Computed values

Within r2SCAN on HSE06 geometries, a Nb(Al) center in α-aluminum(III) oxide (space group R-3c, rhombohedral) (charge -1, spin 3/2, about C3 symmetry, nucleus: Al with 6 O at 1.79 to 2.01 Å, 3.24 Å from the atom with the most spin, mean of 3 alike) (remark: the isotropic part lacks core polarization) is found to have a ²⁷Al Fermi contact coupling A_iso of 4.71 MHz and a ²⁷Al dipolar hyperfine coupling b (A∥ = a_iso + 2b) of 0.49 MHz.